Computed values

compound, space group, case, functional, remark, result
WMoSTe3, P3m1, "neutral Mo-on-S antisite, 24-atom cell", GGA-PBE, -, M_tot per cell 0.064 μB; largest single-site spin moment (m_max) 0.045 μB
SnSi2GeO8, P1, "neutral vacant O site (Vac_O) (site 6 of 8), relative to the pure elements, supercell of 24 atoms", r2SCAN+D3(BJ), doubtful: it includes the strain energy of another functional's geometry, energy of formation 4.2 eV
Ba4ZrPb3O12, Im-3m, -, LDA, -, hole eff. mass (directional harmonic avg.) 0.721 m_e; energy relative to the composition-weighted average of BaZrO3 and BaPbO3 in their Pm-3m forms -14.32 meV/atom
SnSSe, -, sheet, GGA-PBEsol, doubtful, EA 5.2 eV
MoSi2-type Au2Al, I4/mmm, "(001) surface, 4.4 Å film", PW91, -, workfunction 4.3 eV
NbSiC2(11-20) slab, R3m, slab thickness = 4.8 Å, r²SCAN, -, average nearest-neighbor distance 1.887 Å; film thickness measured between the outermost atomic centers 3.334 Å; separation of the closest pair of atoms 1.816 Å
ordered Si2.5Ge1.5C, R3m, "neutral vacant C site (Vac_C) (site 2 of 2), relative to the pure elements, supercell of 30 atoms", rev-vdW-DF2, doubtful: it includes the strain energy of another functional's geometry, energy of formation -1.3 eV
Ga3Al2P4As(11-20) slab, R3m, slab thickness = 7.9 Å, r2SCAN+D3(BJ)-ATM, -, EA 4.1 eV